DFT results

| Compound | Space group | Case | Functional | Remark | Result |
|---|---|---|---|---|---|
| Cs2Ba3Mn2Mo3O20 | I-4 | - | r²SCAN | - | computed minimum vertical gap between the valence and conduction bands 1.51 eV |
| MgB4 | Pnma | - | r2SCAN+rVV10 | - | bulk modulus 166 GPa |
| Sc2GeSe4(0001) slab | R-3m | - | r2SCAN+rVV10 | - | ionization energy 6.18 eV |
| Cd7Zn24GeSiTe31 | R3m | - | r²SCAN | - | ΔE_f -0.51 eV atom⁻¹ |
| Ba2BiScO6 | Fm-3m | - | r2SCAN+rVV10 | - | net magnetization 0.00 μ_B/atom |
| CdSnI4 | P-3m1 | - | r2SCAN+rVV10 | - | theoretical density 5.37 g cm⁻³; energy above the convex hull of competing phases 7 meV per atom; cohesive energy E_c 2.38 eV atom⁻¹ |
| NaMgAs | P4/nmm | vacancy on the arsenic sublattice | a hydrogen-like model (on r2SCAN's band mass) | a hydrogen-like estimate | donor level below the CBM (DD-RSH-CAM) 0.01 eV |
| Bi3Sc3Mo2Se13 | P312 | - | HSE06+D3 | - | net magnetization 0.00 μ_B/atom |